DFT results

Compound; Space group; Case; Functional; Remark; ²⁹Si isotropic hf coupling (A_xx + A_yy + A_zz)/3 [MHz]; ²⁹Si anisotropic hyperfine parameter b (with A∥ = a + 2b) [MHz]
4H-silicon carbide; -; Cl_C–N_C center, 4H polytype, charge -1, spin 1/2, on the hexagonal site of C and the hexagonal site of C, about C1 symmetry, nucleus: Si with 4 C at 1.88 to 1.90 Å, 2.68 Å from the atom with the most spin; DD-PBE0 on HSE06 geometries; the isotropic part lacks core polarization; -18.5; -1.59
diamond cubic Si; Fd-3m; Zn on Si's site next to interstitial Cr, charge 0, spin 2, about Cs symmetry, nucleus: Si with 4 Si at 2.33 to 2.36 Å, 4.88 Å from the atom with the most spin; r²SCAN on HSE06 geometries; the isotropic part lacks core polarization; -11.1; -0.84